Calculated properties

r²SCAN run on K2CdSbH in P21/m, (100) surface, 21.2 Å thick film finished: surface formation energy = 0.17 J/m2
vdW-DF-cx run on LaRhP in I41md, (110) surface, 7.2 Å thick film (remark: doubtful: it includes the strain energy of another functional's geometry) finished: surface formation energy = 1.42 J/m2
PET-OMat-S (machine-learned potential) run on Ti2WRh in P4/mmm, (110) surface, 4.4 Å thick film finished: surface formation energy = 2.19 J/m2
HSE06 run on CdHgZn3Te5 in Cm, (010) surface, 8.8 Å thick film finished: surface formation energy = 0.22 J/m2
PBEsol run on Pt5Pd4 in Immm, (010) surface, 8.3 Å thick film finished: surface formation energy = 2.32 J/m2
BEEF-vdW run on InAl2B2As5 in R3m, (11-20) surface, 7.6 Å thick film (remark: doubtful: it includes the strain energy of another functional's geometry) finished: surface formation energy = 0.38 J/m2
HISS run on La2CuSi2 in C2/m, (010) surface, 4.2 Å film (remark: doubtful: it includes the strain energy of another functional's geometry) finished: surface formation energy = 1.16 J/m2
PBEsol run on ScNi2Al in Fm-3m, (110) surface, 8.5 Å thick film finished: surface formation energy = 1.66 J/m2